Computed values

Pt5Au (space group C2/m)
functional: DFT (r2SCAN)
field gradient Vzz (Au): -1.77 ×10²¹ V/m²
field gradient's asymmetry (Au): 0.23
quadrupole coupling size (Au): 23.4 MHz
highest NQR line (Au): 11.8 MHz

AgCu2PS4 (space group I-42m), holes
functional: HSE06 + SOC
highest power factor over relaxation time (300 K): 46 ×10¹⁰ W/(m K² s)
highest power factor over relaxation time (600 K): 77 ×10¹⁰ W/(m K² s)
highest power factor over relaxation time (900 K): 86 ×10¹⁰ W/(m K² s)

Sr2AuSn (space group P4/mmm)
functional: DFT (r2SCAN)
field gradient Vzz (Au): 7.01 ×10²¹ V/m²
field gradient's asymmetry (Au): 0.00

ZnAl2O4 spinel (space group Fd-3m, #227), N-for-O substitution
functional: r2SCAN with HSE06 band edges
unpaired electrons (charge +3): 2

monoclinic TlIr(PO4)2 (space group C2/m, #12)
functional: r2SCAN shifted to the HSE06 gap
direct absorption at 589 nm: 26 per μm

tetragonal CrMnFeGe (space group I-4m2, #119)
functional: DFT (r2SCAN)
formation energy: 0.0 eV/atom

monoclinic YSc2Hf (space group C2/m, #12)
functional: DFT (r2SCAN)
field gradient Vzz (Y): 4.93 ×10²¹ V/m²
field gradient's asymmetry (Y): 0.36
field gradient Vzz (Hf): 7.63 ×10²¹ V/m²
field gradient's asymmetry (Hf): 0.63
quadrupole coupling size (Hf): 622 MHz
highest NQR line (Hf): 128 MHz

orthorhombic Ca2SnTe3 (space group Immm, #71)
functional: r2SCAN+rVV10 shifted to the HSE06 gap
direct absorption at 589 nm: 26 per μm

monoclinic Ag4Au2Sn (space group C2/m, #12), gold-197 Mössbauer spectra
functional: DFT (r2SCAN)
quadrupole splitting (Au): -1.14 mm/s
field gradient Vzz (Au): -10.5 ×10²¹ V/m²
field gradient's asymmetry (Au): 0.36

monolayer MoO3 stacked on monolayer HfNBr
functional: r2SCAN+rVV10
remark: unreliable, as it has next to no gap
spacing: 2.951 Å
interface dipole: 0.399 eV

berlinite (AlPO4) (space group P3_121, #152), holes
functional: HSE06 + SOC
remark: The holes are so heavy that they may hop rather than move in bands, which the calculation assumes
highest power factor over relaxation time (300 K): 14 ×10¹⁰ W/(m K² s)
highest power factor over relaxation time (600 K): 16 ×10¹⁰ W/(m K² s)
highest power factor over relaxation time (900 K): 17 ×10¹⁰ W/(m K² s)

orthorhombic MgNi2Ir (space group Cmmm, #65), iridium-193 Mössbauer spectra
functional: DFT (r2SCAN)
quadrupole splitting (Ir): 0.22 mm/s
field gradient Vzz (Ir): 1.32 ×10²¹ V/m²
field gradient's asymmetry (Ir): 0.71

tetragonal Ti3NbMn2 (space group P4/mmm, #123)
functional: DFT (r2SCAN)
magnon bandwidth: 420 meV

monoclinic FeNi4Zn (space group C2/m, #12)
functional: r2SCAN + SOC
magnetic anisotropy constant: 0.26 MJ/m³
magnetic anisotropy energy: 0.022 meV per magnetic atom
magnetic anisotropy field: 0.76 T

VNi2Pt5 (space group Pbam)
functional: r2SCAN + SOC
magnetic anisotropy constant: 0.20 MJ/m³
magnetic anisotropy energy: 0.047 meV per magnetic atom

monoclinic Ni6Ir2Si (space group C2/m, #12), iridium-193 Mössbauer spectra
functional: DFT (r2SCAN)
quadrupole splitting (Ir): -1.80 mm/s
field gradient Vzz (Ir): -11.7 ×10²¹ V/m²
field gradient's asymmetry (Ir): 0.06

BaSnSi3O9 (space group P-6c2), Sb on Sn's site, in the growth that favours it most
functional: r2SCAN with HSE06 band edges
formation energy with Fermi level in mid gap: -0.33 eV

FeBON (space group Pmc21)
functional: DFT (r2SCAN)
quadrupole coupling size (N): 0.589 MHz
highest NQR line (N): 0.467 MHz

tetragonal Sc3FeAu2 (space group P4/mmm, #123)
functional: r2SCAN + SOC
magnetic anisotropy constant: 0.36 MJ/m³
magnetic anisotropy energy: 0.25 meV per magnetic atom

monoclinic Ni3Pd4Cu (space group C2/m, #12)
functional: DFT (r2SCAN)
states at the Fermi level per eV per atom of its element (Ni 3d): 1.16
states at the Fermi level per eV per atom of its element (Pd 4d): 0.46
states at the Fermi level per eV per atom of its element (Cu 3d): 0.19

tetragonal FePt2 (space group I4/mmm, #139)
functional: DFT (r2SCAN)
field gradient Vzz (Pt): 7.69 ×10²¹ V/m²
field gradient's asymmetry (Pt): 0.00

trigonal CuGaSe2 (space group P3m1, #156)
functional: DFT (r2SCAN)
vibrational free energy (200 K): -1 meV/atom

silicon-oxygen glass (33.3 at.% Si and 66.7 at.% O), Ni-for-Si substitution, arithmetic mean over sites
functional: DFT (r2SCAN)
remark: the same calculation in HSE06 failed its lab check; a learned potential made the glass
transition level above valence band (+1/0): -0.02 eV

wurtz-stannite Cu2ZnSiS4, Mg-for-Cu substitution
functional: r2SCAN with HSE06 band edges
transition level above valence band (+1/-1): 2.46 eV
transition level below conduction band (+1/-1): 0.21 eV